First-principles data

| compound | space group | system | theory | remark | result | lab value |
|---|---|---|---|---|---|---|
| tetragonal MgCaTe2 | P4/mmm | - | PET-OMAD-S+D3(BJ) (machine-learned potential) | without LO-TO splitting | highest zone-center phonon frequency 224 cm-1 | - |
| orthorhombic TaVC2 | Pmmn | - | DFT-LDA | - | density of states within about 0.2 eV of the Fermi level 0.442 states/eV per atom | - |
| Ga3Al2P3Sb2 | Imm2 | - | r2SCAN+D3(BJ) | doubtful | mean electronic relative permittivity 10.32; long-wavelength refractive index (mean over directions) 3.212 | - |
| Cu2GeTe3 | Imm2 | +2% biaxial strain in the (010) plane | DFT (PBEsol) | without LO-TO splitting | highest zone-center phonon frequency 212 cm-1 | - |
| Sc4NS3 | Cmmm | - | r2SCAN meta-GGA | - | electron-phonon coupling constant λ 0.363; electrons' mean free path at 300 K 5.703 nm | - |
| trigonal NbMoSi2 | P3m1 | - | HSE06 hybrid DFT | - | volume 15.3 Å³/atom | - |
| trigonal LaAlWO6 | P312 | - | r2SCAN meta-GGA | - | formation energy -3.07 eV/atom | - |
| SrZn2PtGe | I4mm | - | DFT (PBEsol) | - | lowest optical phonon at the zone centre (negative if imaginary) 65.52 cm⁻¹; resistivity from phonons at 300 K (in the basal plane) 24.27 μΩ cm; resistivity from phonons at 300 K (along c) 14.87 μΩ cm; electron-phonon coupling constant λ 0.425; electrons' mean free path at 300 K 8.781 nm | - |
| hexagonal close-packed Ar | - | - | PBEsol+D3(BJ) | - | theoretical band gap 8.64 eV | Ar (solid, Fm-3m): band gap = 14.16 eV |
| cubic Rb2MgCdF6 | Fm-3m | under biaxial strain of +0.75% in the (001) plane | HSE06 hybrid DFT | - | theoretical smallest direct gap 7.316 eV | - |
| HfZrNbTe6 | P3m1 | - | DFT-LDA | - | density of states within about 0.2 eV of the Fermi level 0.498 states/eV per atom | - |
| tetragonal LaIrGe | I4_1md | - | vdW-DF-cx | - | density of states within about 0.2 eV of the Fermi level 0.508 states/eV per atom | - |